DFT results

Compound, Space group, Functional, Remark, ΔE_mix vs. Cmmm Sc2InF7 and Cmmm Lu2InF7 [meV atom⁻¹]
F14In2Lu3Sc, Imm2, hybrid DFT (HSE06), doubtful: it includes the strain energy of another functional's geometry, 2.998